When a Ga atom (neighbours O at 1.83, 1.84, 1.85 and 1.87 Å; nearest metal Zn at 3.01 Å; 2.47 Å from the defect) at interstitial H (charge +1; as a hydroxyl; nearest metals Ga at 2.5 Å, In at 2.7 Å, Zn at 3.0 Å, In at 3.2 Å and Ga at 3.6 Å) in amorphous InGaZnO4 generated with a cooling rate of 270 K/ps is calculated with r2SCAN meta-GGA (remark: not checked against measurements; a learned potential made the glass; without the cell's charged background, about 0.2 eV higher per unit of positive charge; with the core hole its sign may differ), the initial-state Ga 1s core-level binding energy shift relative to the Ga average in the defect-free film is 0.24 eV and the initial-state ΔBE(Ga 1s) vs. the same atom without the defect is 0.68 eV.

When a Ga atom (neighbours O at 1.90, 1.93, 1.99, 2.04, 2.07 and 2.20 Å; nearest metal Ga at 2.80 Å) in amorphous Ga2O3 (a-Ga2O3) (no defects, quench #4) is calculated with r2SCAN meta-GGA (remark: not checked against measurements; a learned potential made the glass), the initial-state Ga 1s core-level binding energy shift relative to the Ga average in the defect-free film is -0.09 eV.